* wurtzite Zn0.67Mg0.33O with Ge on 2.08% of the cation sites and compensating vacancies on 2.08% of the cation sites, stress-free, one quasi-random Zn30Mg16GeO48 cell: r2SCAN+rVV10 crystal volume per cation-sublattice site 23.47 Å3, c/a 1.587, average internal parameter u 0.3889
* CH<sub>3</sub>C(CH)CHC(CH)CH<sub>3</sub>(a) → CH<sub>3</sub>C(C)CHC(CH)CH<sub>3</sub>(a) + H(a) on the Ru(10-15) facet: r2SCAN+rVV10//rev-vdW-DF2 (remark: not checked against measurements) ΔE<sub>rxn</sub> (species adsorbed separately) -0.95 eV
* neutral Sc atom interacting with a neutral Cs atom in vacuum, lowest electronic state found, relative to the separate atoms: scalar-relativistic ωB97M-V (remark: not checked against measurements) pair interaction energy at an interatomic distance of 1.2 Å 89.75 eV, pair interaction energy at an interatomic distance of 1.3 Å 63.85 eV, pair interaction energy at an interatomic distance of 1.4 Å 45.68 eV, pair interaction energy at an interatomic distance of 1.5 Å 32.42 eV, pair interaction energy at an interatomic distance of 1.6 Å 23.13 eV, pair interaction energy at an interatomic distance of 1.8 Å 11.73 eV
* gaseous TaCl5(AsH3): PBE0-D3(BJ) r<sub>min</sub>(Ta–Cl), centre to ligand 2.262 Å, maximum centre–ligand Ta–Cl bond distance 2.330 Å, Ta-As bond distance, center to ligand 2.816 Å, central Ta atomic charge from intrinsic atomic orbitals 1.23 e, Q<sub>Bader</sub> of the central Ta 2.59 e